OH-terminated α-cristobalite SiO2(101) bearing 4.9 single Si–OH groups per square nanometer, C atom (bonded to 3 H and C) of intact adsorbed AlH3(NEtMe2), coverage 0.61 per nm²
functional: PBEsol ΔSCF on r2SCAN+rVV10 geometries
remark: not checked against measurements
core-level C 1s binding-energy shift (relative to C bonded to 3 H and C in gaseous AlH3(NEtMe2)): -0.65 eV

4H-silicon carbide in P6_3mc, substitutional Cu impurity at the Si site (CuSi), 4H polytype, hexagonal (h) Si site, neutral, 3 unpaired electrons, 1e20 defects/cm³, averaged over directions
functional: r2SCAN + T-matrix and Boltzmann transport
remark: this method missed its lab check; leaves out scattering by the defect's spin or reorientation
lattice thermal conductivity suppression (1 − κL/κL,0) at 300 K: 54 %
defect-induced thermal resistivity at 300 K: 2.7 m K/kW

*MoO2Cl2 → *MoO2Cl + *Cl on NH*-precovered Mo(110), 10.7 NH* nm⁻², 1.12 nm² cell
functional: rev-vdW-DF2
remark: this method missed its lab check on clean surfaces' barriers; the layer rearranges into a higher form than its reference, and a lower one may exist; only an estimate, as no saddle converged
ETS − EIS, with the adsorbed reactant as initial state: 0.85 eV
ETS relative to the gas-phase reactant: -1.88 eV
coverage-induced shift of the transition-state energy from its clean-surface value, both relative to the gas phase: 2.61 eV

gas-phase reaction C6H5NH2 + SiF(OSiH3)3 → HF + Si(OSiH3)3(NHC6H5), second reactant: a molecular model of a fluoride; surface modeled: silica
functional: PW6B95-D3(BJ)//ωB97X-D3(BJ)
remark: not checked against measurements
heat of reaction ΔH at 298 K: 73.0 kJ mol⁻¹

face-centered cubic iridium, migration of the Re_Ir–V_Ir pair, path: the lowest for long-range travel
functional: RPBE
remark: a rival form or path lies close; the same calculation in PBEsol missed its lab check
migration volume (positive if pressure raises the barrier): 3.9 Å³
rate of change of the diffusion barrier with equibiaxial tensile strain in the (111) plane, lowest value over orientations: -148 meV/%
strain derivative of the migration barrier for biaxial strain in the (111) plane (tensile positive), maximum over orientations: -96 meV/%
smallest signed change in migration barrier per unit tensile strain over all orientations, uniaxial stress along [100]: -175 meV/%
upper limit over orientations of the slope of hopping barrier versus tensile strain, uniaxial loading along [100]: 33 meV/%

reaction Co(iPr-dad)2(g) + Al(CH3CH(CH2)CH3)3(g) → CoAl(s) + 8 CH3CCH(g) + 4 HCN(g) + 23/2 H2(g), iPr-dad: 1,4-diisopropyl-1,4-diazabutadiene
functional: RPBE//rev-vdW-DF2
remark: this method missed its lab check, putting depositions too far uphill
reaction energy without zero-point or thermal corrections: 22.15 eV
ΔrG at 200 °C, pi = 1 bar for every gas: 3.39 eV
ΔrG at 300 °C, pi = 1 bar for every gas: 0.19 eV
ΔrG at 400 °C, pi = 1 bar for every gas: -3.02 eV

gaseous SiF2(NH2), name: amidodifluorosilicon
functional: ωB97M-V without VV10//ωB97X-D3(BJ)
remark: not checked against measurements
rotationally averaged electronic polarisability in the static limit: 5.71 Å³

NH2/NH-terminated a-Si3N4 (4.3 NH2 nm⁻², 4.3 NH nm⁻²), etch step (*N)2(*NH)Si(NH2) + H2O(g) → (*N)2Si(NH2)(OH) + *NH2 (H2O breaking the Si-N back bond (to *NH)), at the Si that starts bonded to N at 1.71, N at 1.71, N at 1.81 and N at 1.85 Å, whose 1.71 Å bond breaks, 1.16 nm² cell
functional: r2SCAN+rVV10
remark: one patch of a glass that a learned potential made; one site of one small amorphous model; the surface is metastable, as it has a lower form
highest occupied level of the slab relative to the vacuum level before reaction: -4.52 eV
vacuum-aligned LUMO level of the starting slab: -0.78 eV

O-vacancy defect near the Al2O3–4H-SiC(0001) interface, 0.5 Å into the amorphous Al2O3 from interface 2, the C face, (000-1), of 4H-SiC against Al2O3, at a site bonded to 1 Al + 1 C, Fermi level at the VBM of 4H-SiC, against O2 molecules
functional: HSE06
remark: one site in one model; a lower structure may be missing; not checked against measurements
formation energy, charge state +2: 2.82 eV

gaseous SnH3(OMe), name: trihydrido(methoxo)tin
functional: ωB97M-V without VV10//ωB97X-D3(BJ)
dipole moment μ: 1.46 D

an adlayer of atomic F on Rh(211), 1.07 nm² cell
functional: r2SCAN+rVV10//rev-vdW-DF2
remark: lies above a mixture of thinner and denser layers in rev-vdW-DF2; the slab's lower magnetic state isn't used
mean energy of formation per adsorbate from F2(g) at 11.2 per nm²: -2.78 eV

the gas-phase dissociative electron attachment e⁻ + Ti(vinyl)Cl3 → Ti(vinyl)Cl2 + Cl⁻
functional: B2GP-PLYP-D3(BJ)//ωB97X-D3(BJ)
remark: not checked against measurements
thermochemical threshold Eth(0 K): 0.66 eV

CH3N(C)CH2C(ads) on Ni(111)
functional: optB88-vdW//rev-vdW-DF2
remark: the same calculation in rev-vdW-DF2 missed its lab check
ΔEf (vs. CH4(g), NH3(g), H2(g)): 4.26 eV

surface of amorphous InGaZnO4, initially clean, with HF adsorbed at an areal density of 1.7 nm⁻², 1.16 nm² cell
functional: r2SCAN+rVV10
remark: a rebuilt layer, which a real surface needn't reach; one patch of a glass that a learned potential made
mean net atomic charge (Bader) before modification, surface Ga that gains 1 added F neighbors: 1.91 e
Q_Bader (mean, after modification) of surface Ga bonded to 1 added F: 1.99 e
avg. Ga-O back bond length, surface before modification, intact bonds, surface Ga with 1 added F: 1.873 angstrom
mean bond distance from surface Ga carrying 1 added F to its back-bonded O neighbours, intact bonds, after modification: 1.876 angstrom

C2H6 adsorbed on Si-terminated t-MoSi2(112)
functional: detailed balance with unit sticking on optB88-vdW//rev-vdW-DF2
remark: the same calculation in rev-vdW-DF2 missed its lab check on binding energies
log₁₀ of the desorption rate coefficient in s⁻¹ at 200 °C: 11.2
log₁₀ of the desorption rate coefficient in s⁻¹ at 300 °C: 11.6
log₁₀ of the desorption rate coefficient in s⁻¹ at 400 °C: 11.8

otherwise Cl-terminated Si(001)-(2×1) with rebonded SB steps, reaction Br* + H* → HBr(g) (recombinative desorption) at two neighbouring rebonded atoms at a step's foot (Si-Br and Si-H), 4.73 nm² cell
functional: transition-state theory on HSE06-D3(BJ)//r2SCAN+rVV10 with a CCSD(T) cluster correction
remark: r2SCAN+rVV10 missed its lab check on barriers; the products lie above the transition state; the saddle may be that of another motion
log k (base 10, s⁻¹), 400 °C: -8.2
log k (base 10, s⁻¹), 600 °C: -3.1
log k (base 10, s⁻¹), 800 °C: 0.1
log k (base 10, s⁻¹), 1000 °C: 2.3

Mg + Xe system (two neutral atoms in free space), lowest electronic state found, the interaction energy over the bare nuclei's repulsion
functional: scalar-relativistic r2SCAN
remark: not checked against measurements
Coulomb screening factor for atoms 0.2 Å apart: 0.242
Coulomb screening factor for atoms 0.25 Å apart: 0.187
Coulomb screening factor for atoms 0.3 Å apart: 0.149
Coulomb screening factor for atoms 0.35 Å apart: 0.121
Coulomb screening factor for atoms 0.4 Å apart: 0.0980
Coulomb screening factor for atoms 0.45 Å apart: 0.0799

Al- and V-codoped o-HfO2 (Pca2₁), Al at 3.12% and V at 3.12% of the cation sublattice, stress-free, one quasi-random Hf30AlVO64 cell
functional: r2SCAN
remark: not checked against measurements
VRH bulk modulus: 190 GPa
G_VRH: 101 GPa

beta-Ga2O3 in C2/m, Sb on Ga's site, charge 0, on the Ga site with 6 O at 1.94 to 2.07 Å, atom: Sb with 6 O at 2.12 to 2.37 Å, part of the defect
functional: HSE06 ΔSCF on r2SCAN geometries
remark: such values missed their lab check, which had only other elements
Sb 3d binding energy minus that of antimony substituting for gallium in charge state +2: -2.55 eV

holes self-trapped as a peroxide in the +2 charge state in amorphous indium zinc oxide (In:Zn atomic ratio 1:3), on atoms within a few Å of an O site at the top of the valence band, originally bonded to Zn at 1.93 Å, Zn at 2.03 Å, In at 2.09 Å
functional: r2SCAN
remark: a learned potential made the glass; not checked against measurements, and a related check on crystals missed; a single hole may be bound too weakly; one site in one model
effective correlation energy U: -0.04 eV

V2N (divanadium nitride) in P-31m, substitutional Ru impurity at the N site (Ru_N), the lowest of the inequivalent sites
functional: RPBE on r2SCAN geometries
remark: not checked against measurements
heat of solution of ruthenium (references: bulk Ru, N2): 5.82 eV

gaseous MoBr2(CO)2⁺, doublet, cation of: dibromodicarbonylmolybdenum
functional: ωB97X-D3(BJ)
Hirshfeld charge on Mo: 0.58 e
Hirshfeld charge q(Br) per atom: 0.05 e
least positive net Hirshfeld charge on one coordinated CO: 0.15 e
max. signed Hirshfeld charge on one CO ligand: 0.17 e
Mo Hirshfeld spin population: 0.69
unpaired spin population on each bromine from Hirshfeld analysis: 0.12

hydrogenated amorphous silicon nitride (SiN:H) with 20% H (modelled as Si44N62H26), reaction Si-H + HF → Si-F + H2 of one molecule with one Si-H bond, at one 1.48 Å bond picked for a low transition state, with the attacked Si bonded to H at 1.48, N at 1.69, N at 1.72 and N at 1.78 Å, and the leaving H to 1 Si, in the product
functional: r2SCAN+rVV10
remark: the glass is a bond-switching model
Bader effective charge of the Si being attacked: 3.15 e
Bader charge of the fluorine from the molecule: -0.88 e

aqueous-phase ligand exchange [Cu(H2O)4]⁺ + C2H4NO2⁻ → [Cu(C2H4NO2)(H2O)] + 3 H2O, ligand, in any protonation state: glycinate
functional: DLPNO-CCSD(T)/CBS//B3LYP-D4 plus ωB97M-V/SMD solvation with no outer waters
remark: the same calculation in ωB97M-V/SMD missed its lab check; the method's mean absolute error on like measurements is 9.5 log units
base-10 logarithm of the binding constant K at 25 °C: 14.8